Calculated properties

We ran LAK on r²SCAN geometries on an H that isn't a hydroxyl's at an O vacancy holding one H (charge 0; with one electron trapped on metals) in amorphous In-Ga oxide (In:Ga = 1:5) (remark: not checked against measurements; a learned potential made the glass; such forms are almost never the stable ones; some sites may ionize in a larger cell; some sites aren't minima in HSE06) and found that its average isotropic ¹H HFCC for 13 sites is 45 MHz, its minimum isotropic ¹H HFCC across 13 sites is 6 MHz, its ¹H Fermi contact hyperfine coupling (highest of 13 sites) is 159 MHz, its 1σ width of the distribution of ¹H isotropic hyperfine couplings over 13 sites is 46 MHz, its isotropic ¹H hyperfine coupling (mean over the 7 sites where it's bonded to 2 Ga) is 21 MHz and its isotropic ¹H hyperfine coupling (mean over the 4 sites where it's bonded to 1 In and 1 Ga) is 75 MHz.
When Fe_{In} in ZnInGaO₄ (zinc indium gallium oxide) [R3m] (ordered model, charge +2, 3 unpaired electrons, no free-carrier scattering, 1e20 defects/cm³, averaged over directions) is calculated with PBEsol (partly with r²SCAN force constants) + T-matrix and Boltzmann transport (remark: the same calculation in r2SCAN missed its lab check on dopants that give free carriers; the defect's scattering is probably a little low; leaves out scattering by the defect's spin or reorientation; the change in the bonds probably reaches beyond the atoms calculated; the real, disordered material conducts heat much less well), the κ_lat(200 K) is 28.8 W/m·K, the κ_lat(400 K) is 13.5 W/m·K and the κ_lat(600 K) is 8.84 W/m·K.
We ran G₀W₀@r²SCAN + r²SCAN relaxation energies on C on O's site in MgO [Fm-3m] (remark: the host's gap may be too narrow; a doubtful quasiparticle; not converged with the cell's size; not checked against measurements) and found that its double acceptor level (1−/2−) above Ev is 5.85 eV.
We ran RPBE//r²SCAN+rVV10 on the etch step *MoOF2 + *F → MoOF3(g) (the Mo is an adatom, and takes F from the terrace) on (110) surface of molybdenum carrying 0.9 F per nm² on the terrace (1.12 nm² cell) (remark: not checked against measurements; a structure isn't fully relaxed) and found that its energy barrier of the back reaction from the adsorbed products is 0.14 eV.
We ran rev-vdW-DF2 on the reaction SiClI2* → SiI2* + Cl* on Si-terminated TaSi2(10-12) (remark: not checked against measurements) and found that its reaction energy E_rxn, non-interacting separate adsorbates is -0.19 eV.
We ran PBE0-D3(BJ)//ωB97X-D3(BJ) on the exchange reaction BCl₃(g) + Si₂H₆(g) → BHCl₂(g) + SiH₃SiH₂Cl(g) (remark: not checked against measurements) and found that its H(TS) − H(separated reactants) at 298 K on the singlet (S = 0) surface is 82.5 kJ mol⁻¹.
When the gas-phase dissociative electron attachment e⁻ + Ti(OH)4 → Ti(OH)3⁻ + OH is calculated with B2GP-PLYP-D3(BJ)//ωB97X-D3(BJ) (remark: not checked against measurements), the 0 K thermochemical limit for the reaction is 4.34 eV.
We ran PBEsol on HSE06 geometries on As_{Si}-As_{Si} in α-quartz SiO₂ [P3₂21] (charge +1, spin 1/2, about C1 symmetry, nucleus: O with 1 Si at 1.65 Å and 1 As at 1.78 Å, 1.78 Å from the atom with the most spin) (remark: this charge is never the stable one) and found that its isotropic hyperfine parameter a for ¹⁷O is -55.0 MHz, its A_dip(¹⁷O) (A∥ = A_iso + 2A_dip) is -38.0 MHz, its oxygen-17 quadrupole coupling constant (QCC) is -6.01 MHz and its spin density integrated over the atom's Voronoi cell is 0.218 electrons.